First-principles data

## aqueous ligand substitution [MoO2(OH)2(H2O)] + C9H7NO → [MoO2(C9H6NO)(OH)(H2O)] + H2O, ligand, in any protonation state: 8-hydroxyquinolinate
PBE0-D3(BJ)/SMD//B3LYP-D4 with 12 explicit outer waters results
remark: not checked against measurements, and ωB97M-V/SMD's mean absolute error on binding constants is 1.8 log units
log_10 K (25 °C): 7.1

## bare C54 TiSi2(001) surface, reaction Hf(NMe2)4 → C8H23HfN4* + H* (by C-H scission; Hf(NMe2)4 = tetrakis(dimethylamido)hafnium) at a full inhibitor layer of acetylacetone (enol) (bound by Hacac → C5H7O2* + H*; 2.6 per nm²), lateral cell area 1.57 nm², under 10 Pa of gas
transition-state theory on rev-vdW-DF2//r2SCAN+rVV10 results
remark: not checked against measurements; the slab has a lower form; with estimated vibrations
Arrhenius activation energy of the surface reaction starting from the adsorbed state at 250 °C: 1.76 eV
decadic logarithm of the rate coefficient in s⁻¹ for reaction out of the adsorbed state at 250 °C: -8.8
decadic logarithm of the reaction probability per incident molecule at 250 °C: -23.2

## underdense amorphous InGaZnO4 of density 5.24 g/cm³, O atom (bonded to 1 In and 2 Ga; 3.30 Å from the defect) at an O vacancy holding one H (charge -1; as H on metal; the missing O was bonded to 1 Ga and 2 Zn; nearest metals Zn at 1.3 Å, Zn at 1.6 Å, Ga at 1.7 Å, In at 3.1 Å and Zn at 3.5 Å)
LAK on r2SCAN geometries results
remark: such values missed their lab check; a learned potential made the glass; metals trap two of the electrons, and in HSE06 such forms are almost never as stable as charge +1
C_Q(¹⁷O): 4.12 MHz

## bixbyite In2O3 [Ia-3], Co_In, charge 0, spin 2, on the In site with 6 O at a mean 2.18 Å, about S6 symmetry, nucleus: In with 6 O at 2.13 to 2.23 Å, 3.31 Å from the atom with the most spin, mean of 6 alike
DFT-HSE06 results
remark: the isotropic part lacks core polarization
¹¹⁵In HFC tensor principal value closest to zero: -0.59 MHz
principal ¹¹⁵In hyperfine coupling constant of intermediate magnitude: -2.20 MHz
A(¹¹⁵In) principal value (largest in magnitude): -2.49 MHz

## [Ga(C2H2O2S)(H2O)4]+ in water, octahedral, singlet, ligand bound by 1 carboxyl O and 1 thiol S; ligand, in any protonation state: thioglycolate
B3LYP-D4/C-PCM with no outer waters results
O–H bond length of the H with the most positive partial charge: 0.973 Å
vibrational zero-point energy: 375.2 kJ mol⁻¹
CN(Ga): 6

## Y2Si2O7 (amorphous), reaction Si-O + H2O → Si-OH + H-O of one molecule with one Si-O bond, single typical site, bond length 1.62 Å, target Si coordination: 4 O, leaving O coordination: 1 Si and 2 Y, angles to the bond at O: 96°, 122°
r2SCAN on r2SCAN+rVV10 geometries results
remark: the same calculation in r2SCAN+rVV10 missed its lab check on reaction energies; a learned potential made the glass; other bonds change too; the search is unsure in glasses with a metal; the molecule splits at another bond first; the attacked bond doesn't fully break
reaction energy ΔE referenced to the isolated molecule and the bare glass, negative if favorable: 1.22 eV

## cubic Si [Fd-3m], Au on Si's site at the 30° Shockley partial, Burgers vector 1/6⟨112⟩, line along ⟨110⟩, glide plane (111), core structure: glide set, with its core atoms paired along the line, one defect per 15.4 Å of line
HSE06 on r2SCAN geometries results
remark: the same calculation in r2SCAN missed its lab check; may be wrong, to judge by measurements
E_b to the dislocation (E_b > 0 attractive), E_F at midgap, q_core = -1, q_bulk = 0: 1.52 eV

## short-circuited metal-ferroelectric-metal stack of orthorhombic Pca2_1 HfO2(001) with SrO-terminated SrVO3(001) on both sides, 8 cation planes thick, cubic perovskite SrVO3 strained to fit the film, abrupt single-domain model, polarization counted from cubic fluorite, planes counted from the interface that the polarization points away from
r2SCAN+rVV10 results
remark: not checked against measurements; the electrode is strained by up to 7.2%
cation–anion polar displacement along the film normal in cation plane 2: 0.33 Å
cation–anion polar displacement along the film normal in cation plane 3: 0.33 Å
cation–anion polar displacement along the film normal in cation plane 4: 0.33 Å
cation–anion polar displacement along the film normal in cation plane 5: 0.33 Å
cation–anion polar displacement along the film normal in cation plane 6: 0.34 Å
cation–anion polar displacement along the film normal in cation plane 7: 0.36 Å

## a Si dangling bond (backed by two Ge and one O) near the interface of HfO2/SiO2 on Si0.75Ge0.25(001) strained to Si, 0.4 Å into the Si0.75Ge0.25 from interface 4, the lower (001) face of Si0.75Ge0.25 against SiO2, total charge 0, reaction: Si-H + H′2 → Si-H′ + HH′
DFT-r2SCAN results
remark: one path at one site in one model; the same calculation in HSE06 missed its lab check
transition-state energy E_TS referenced to the isolated neutral passivated dangling bond and H2(g): 2.17 eV
energy of the reaction end point, taking the isolated charge-neutral passivated site plus H2(g) as zero: -0.17 eV

## dissociation of adsorbed NH3 into adsorbed NH2 and H on F-precovered Mo(110) (10.7 F atoms per nm²), A = 1.12 nm²
optB88-vdW//rev-vdW-DF2 results
remark: the same calculation in rev-vdW-DF2 missed its lab check on clean surfaces' barriers; the layer has a lower arrangement that the search missed; the barrier may be too high, as the path starts above the reactants' lowest state
activation energy from the adsorbed reactant: 1.00 eV
activation barrier for the back reaction starting from separately adsorbed products: 1.42 eV
change in apparent activation energy relative to the clean surface, both measured from the gas phase: 0.00 eV

## amorphous HfO2 surface bearing 6.7 OH groups per nm², reaction O-H* + Hf(NEtMe)4 → O-Hf(NEtMe)3* + HNEtMe (Hf(NEtMe)4 = tetrakis(ethylmethylamido)hafnium) at a full inhibitor layer of trimethoxy(propyl)silane (bound by Si(nPr)(OMe)3 + H* → SiC5H13O2* + CH4O; 2.5 per nm²), lateral cell area 1.19 nm², under 10 Pa of gas
transition-state theory on ωB97M-V//r2SCAN+rVV10 results
remark: not checked against measurements; from a constrained structure, not a true saddle; one patch of a glass that a learned potential made; the final products' energy is unknown; with estimated vibrations
log10 of the site-normalized net reaction rate in s⁻¹ at 150 °C, with competing channels neglected: -39.4
log10 of the site-normalized net reaction rate in s⁻¹ at 250 °C, with competing channels neglected: -33.2
log10 of the site-normalized net reaction rate in s⁻¹ at 350 °C, with competing channels neglected: -29.0

## layered h-Al0.75Sc0.25N (constrained flat) with 18.8 cat.% Ca and charge-compensating nitrogen vacancies (6.25% of N sites), zero external stress, random alloy modelled by one Al27Sc12Ca9N45 SQS
DFT-r2SCAN results
remark: not checked against measurements
relative energy (wurtzite phase = 0): 28.8 meV per formula unit